DFT results

TiNb4C4 in I4/m, No. 87, -1% strain applied along the [110] axis / vdW-DF-C09 / density of states within about 0.2 eV of the Fermi level: 0.474 states/eV per atom
ordered Mo2.5W0.5Ru2 in P4/mmm, No. 123 / PBEsol / density of states within about 0.2 eV of the Fermi level: 1.312 states/eV per atom
Pd2Se3 in R-3m, No. 166 / HSEsol / density of states within about 0.2 eV of the Fermi level: 0.435 states/eV per atom
TaPt in Pm-3m, No. 221, in the unit cell of TaCo / LDA / density of states within about 0.2 eV of the Fermi level: 1.062 states/eV per atom / mean Fermi velocity: 6.058 10⁵ m/s
Nb3Ru in Pm-3n, No. 223 / LDA / density of states within about 0.2 eV of the Fermi level: 0.733 states/eV per atom
IrGe in P6_3mc, No. 186 / PBEsol / density of states within about 0.2 eV of the Fermi level: 0.555 states/eV per atom / mean Fermi velocity: 5.608 10⁵ m/s / energy relative to the Pnma structure: 644.1 meV/atom
HfFe2 in Fd-3m, No. 227, parallel spins / LDA / density of states within about 0.2 eV of the Fermi level: 1.188 states/eV per atom / spin polarisation near the Fermi level: -10.12 % / largest spin moment on one atom: 1.450 μB
D019 MoCo3 in P63/mmc, -3% uniaxial strain along [1-100] / PBEsol / density of states within about 0.2 eV of the Fermi level: 0.861 states/eV per atom / spin polarisation near the Fermi level: 1.38 % / largest spin moment on one atom: 0.308 μB / energy relative to the unstrained cell: 13.43 meV/atom / uniaxial stress, positive in tension: -12.93 GPa